Q: What does r2SCAN+SOC give for Ba$_{2}$BiPZn (P2$_{1}$/m, no. 11) (remark: The undoped crystal's own electrons and holes change the coefficient by 10 μV/K or more up to 10¹⁸ per cm³ at 600 K and up to 10¹⁹ at 900 K, and the second set's often at heavier doping and lower temperature too. Those values hang on the gap, and on giving electrons and holes the same relaxation time. r2SCAN usually makes a gap too narrow. HSE06 gives these bands a gap of 0.64 eV)?
A: The intrinsic carrier concentration at 300 K is 4.5e+15 cm⁻³, the intrinsic carrier concentration at 600 K is 9.1e+17 cm⁻³ and the intrinsic carrier concentration at 900 K is 7.5e+18 cm⁻³.

Q: What does r2SCAN+SOC give for SbSiTe3 (R-3) (remark: The undoped crystal's own electrons and holes change the coefficient by 10 μV/K or more up to 10¹⁸ per cm³ at 600 K and up to 10¹⁹ at 900 K, and the second set's often at heavier doping and lower temperature too. Those values hang on the gap, and on giving electrons and holes the same relaxation time. r2SCAN usually makes a gap too narrow. HSE06 gives these bands a gap of 0.66 eV)?
A: The a-axis Seebeck coefficient α$_{a}$ (undoped, T = 300 K) is -696 μV/K, the a-axis Seebeck coefficient α$_{a}$ (undoped, T = 600 K) is -304 μV/K, the a-axis Seebeck coefficient α$_{a}$ (undoped, T = 900 K) is -146 μV/K, the undoped c-axis Seebeck coefficient at 300 K is 382 μV/K, the undoped c-axis Seebeck coefficient at 600 K is 300 μV/K and the undoped c-axis Seebeck coefficient at 900 K is 202 μV/K.

Q: What does r2SCAN+rVV10 give for Y2Ag2Te3Se (Cm)?
A: The highest phonon frequency ω$_{max}$ is 214 cm-1, the zone-center wavenumber ν$_{LO}$ of the highest longitudinal mode is 214 cm-1, the DOS-weighted average phonon frequency ω$_{av}$ is 105 cm-1, the θ$_{D}$ (from mean phonon frequency) is 201 K, the largest phonon DOS gap is 0 cm-1 and the vibrational zero-point energy is 19.5 meV atom⁻¹.

Q: What does r2SCAN+rVV10 give for anti-Th3P4-type Nd$_{4}$Sb$_{3}$?
A: The vibrational free energy at 50 K is 18 meV atom⁻¹, the vibrational free energy at 100 K is 11 meV atom⁻¹, the vibrational free energy at 200 K is -18 meV atom⁻¹, the vibrational free energy at 298 K is -59 meV atom⁻¹, the vibrational free energy at 600 K is -229 meV atom⁻¹ and the vibrational free energy at 1000 K is -514 meV atom⁻¹.